DFT results

* ordered Y3CTe1.5S0.5 in C2/m, monoclinic: DFT (r2SCAN) (remark: metallic, and in good metals electrons carry most of the heat) B/G ratio 1.48, compressional wave velocity 5.31 km/s, speed of sound (transverse waves) 3.17 km/s, Debye velocity 3.51 km/s, Debye temp. 366 K, glass limit of κ_lat 0.80 W/m·K